First-principles data

| crystal | space group | system | experiment | functional | remark | ionization potential [eV] |
|---|---|---|---|---|---|---|
| Al4P2AsSb | Cm | (010) surface, 6.1 Å film | - | PBE+D3(BJ) | - | 5.07 |
| cubic Ag2O | Pn-3m | (111) surface, 10.9 Å film | - | PBEsol | - | 5.03 |
| Li3Zn2SbO6(010) surface | No. 12 | 13.4 Å film | - | LDA | - | 5.92 |
| alpha-quartz GeO2(0001) surface | No. 154 | 9.5 Å film | - | HSE06@PBE | - | 9.61 |
| MgZn4S5(11-20) surface | No. 160 | 5.8 Å film | - | r2SCAN | - | 6.34 |
| galena (PbS) | No. 225 | (001) facet, 11.8 Å film | PbS (Fm-3m): ionisation energy 5 eV (photoemission threshold) | PBEsol | - | 4.43 |
| cadmoselite (CdSe) | - | (10-10) facet, 3.7 Å film | CdSe (wurtzite, P63mc): ionisation energy 6.62 eV (photothreshold) | HSE06@PBE | - | 6.13 |
| GaAl2AsSb2 | Imm2 | (100) surface, 4.2 Å film | - | PBE+D3(BJ) | - | 5.16 |
| Al2Ga2P2AsSb(010) surface | No. 8 | 8.0 Å film | - | PBEsol | - | 5.19 |
| LaCuOSe(100) surface | No. 129 | 8.0 Å film | - | r2SCAN | - | 3.64 |
| HfTiO4(100) surface | No. 51 | 5.8 Å film | - | PBEsol | - | 6.53 |
| Ga2AlAsSb2 | P3m1 | (11-20) surface, 8.6 Å film | - | revPBE | - | 4.58 |
| AuSbTe2(11-20) surface | No. 160 | 4.1 Å film | - | PBE+D3(BJ) | - | 4.01 |
| orthorhombic CaTiO3(100) surface | - | 8.2 Å film | - | PBEsol | - | 6.30 |
| 2H-SnS2 | P-3m1 | sheet, 3 layers | SnS2 (P-3m1): ionisation energy 6.54 eV | r2SCAN+D3(BJ) | - | 6.99 |
| PbSe | - | (110) film, about 13 Å thick, with Cd for the outermost Pb | - | r2SCAN+rVV10 | - | 5.26 |
| NaYAsBr(11-20) surface | No. 160 | 4.1 Å film | - | LDA | - | 4.46 |
| HfSnS4 | No. 10 | sheet, 2 layers | - | r2SCAN+D3(BJ) | - | 6.91 |
| Li2GeO3(100) surface | No. 36 | 4.8 Å film | - | HSE06@PBE | - | 7.34 |
| tetragonal HfO2(100) surface | - | 10.8 Å film | - | HSE06 | doubtful: the cells may differ in a second way, such as a distortion that only some of them made, so their differences needn't come from the stated change | 6.98 |
| TiGeO4 | P21/c | (001) surface, 4.9 Å film | - | optB88-vdW | - | 7.34 |
| Cu2InScO4(11-20) surface | No. 164 | 8.1 Å film | - | LDA | - | 4.73 |
| vacancy-ordered double perovskite Rb2SnBr6 | Fm-3m | (111) surface, 12.3 Å film | - | HSE06@PBE | - | 7.15 |
| SiGe | Pnma | (001) surface, 3.4 Å film, hydrogen-capped | - | PBE | - | 4.84 |